First-principles data

We ran HSE06 on VMo3S7Se [P3m1] (on the lattice of VSn3S7Se) and found that its net moment is 0.41 μB per atom. We ran PBEsol on Ga3Al2P2Sb3 [I-4m2] and found that its elastic Debye temperature is 315.2 K. When Al4ZnAs4Se [R3m, No. 160] is calculated with optB86b-vdW, the energy of formation is -0.53 eV per atom. We ran LDA on titanium triselenide (TiSe3) [Cmcm, No. 63] (P = 1 GPa) and found that its calculated band gap is 0.00 eV. When Ru2Ge3 [C2/c, No. 15] is calculated with PET-OMat-S (machine-learned potential), the shear modulus (Hill average) is 63.96 GPa, the Young's modulus (Hill average) is 163.6 GPa, the Poisson's ratio (Hill average) is 0.279, the longitudinal speed of sound in a polycrystal is 5.095 km/s, the transverse speed of sound in a polycrystal is 2.822 km/s and the elastic Debye temperature is 361.4 K. In experiments on Ru2Ge3 (room-temperature modification, Pbcn), the Debye temperature is 435 K (1.5 to 5 K, calorimetric, heat capacity). When W3VO8 [Immm, No. 71] (-1.2% axial strain in the [001] direction) is calculated with HSE06, the net moment is 0.08 μB per atom. When Ru2MgCa2 [Immm, No. 71] is calculated with HSE06, the bulk modulus is 75 GPa. When Sn2InAg4Sb [Pmm2, No. 25] is calculated with PBEsol, the density of states within about 0.2 eV of the Fermi level is 0.349 states/eV per atom. When C6H14P4O4Te2 [P-1] (+2.4% biaxial strain in the (001) plane) is calculated with r2SCAN+D3(BJ), the hole mass (harmonic mean over directions) is 2.556 m_e. When TaHf3S2Te5Se [Pm, No. 6] (-3% equibiaxial strain in (010)) is calculated with rVV10, the density of states within about 0.4 eV of the Fermi level is 0.411 states/eV per atom, the energy relative to the unstrained cell is 11.57 meV/atom and the mean in-plane stress, positive in tension is -2.362 GPa. When ordered Ge0.75Sn0.25Se0.25Te0.75 [R3m, No. 160] is calculated with r2SCAN0+SOC, the calculated band gap is 1.18 eV. We ran AM05 on Rb2NaMnH6 [P-3m1] and found that its largest spin moment on one atom is 2.082 μB. We ran PET-MAD-S 1.6+D3(BJ) (machine-learned potential) on C52H46O4 [P-1] (at 3 GPa) (remark: without LO-TO splitting) and found that its top optical phonon is 3265 cm⁻¹. We ran PET-MAD-S 1.6 (machine-learned potential) on NbIr [P4/mmm] (-0.8% biaxial strain in the (100) plane) and found that its energy relative to the unstrained cell is 2.222 meV/atom and its mean in-plane stress, positive in tension is -2.842 GPa. We ran HSE06 on Bi2Ti6O [C2/m, No. 12] and found that its density of states within about 0.2 eV of the Fermi level is 0.533 states/eV per atom. When Sn2Cu3Au3 [Pmmm, No. 47] is calculated with PET-OMat-S (machine-learned potential), the bulk modulus is 98 GPa.